DFT results

Crystal, Symmetry, System, Functional, Net magnetic moment [μB per atom], experiment
Ni3Fe, "Pmmm, No. 47", -, WC, 1.12, "Ni3Fe (Cu3Au type, Pm-3m): saturation moment per atom = 1.2 μB (ordered, approximate)"
Fe2Pd7, "Fmmm, No. 69", "AFM, alternating (110) planes", DFT (PBEsol), 0.00, -
Pd6NiBi, "P4/mmm, No. 123", -1% uniaxial deformation along [001], DFT-LDA, 0.10, -
Mn4FePtNi4, "P4mm, No. 99", +1.6% biaxial (001) strain at constant perpendicular cell length, AM05, 1.99, -
MnRu, "Imma, No. 74", -, PBEsol+SOC, 1.64, -
CrPt4CoP, "P4/mmm, No. 123", at the lattice parameters of CrPt4PdP, r2SCAN meta-GGA, 0.77, -
Mn3IrRhS8, Cm, at 4 GPa, HSE06 hybrid DFT, 0.85, -
Mn2PdNi6, "C2/m, No. 12", -, r2SCAN meta-GGA, 1.33, -